DFT results

3C-silicon carbide, scandium at the carbon position (ScC) / r2SCAN with HSE06 band edges (remark: a charge may not be stable; this method missed its lab check) / q_max (stable charge states): 4 e